compound  system  theory  O Bader charge (mean of 4 atoms, 1.8 Å from defect centre) [e]  La Bader charge (mean of 3 atoms, 3.4 Å from defect centre) [e]  O Bader charge (mean of 3 atoms, 3.6 Å from defect centre) [e]  La Bader charge (mean of 5 atoms, 4.0 Å from defect centre) [e]
hexagonal lanthanum sesquioxide  Ge_{La}, charge +1  r²SCAN  -1.35  2.10  -1.41  2.12